Computed values

[r2SCAN+rVV10] amorphous (Al₂O₃)₀.₂₉₄(HfO₂)₀.₅₂₉(Ta₂O₅)₀.₁₇₆ (remark: a learned potential made the glass): density = 7.07 g/cm^3
[r2SCAN+rVV10] amorphous In₂O₃–Ga₂O₃–ZnO (31.2 mol% In₂O₃, 25 mol% Ga₂O₃, 43.8 mol% ZnO) (remark: a learned potential made the glass): density = 6.15 g/cm^3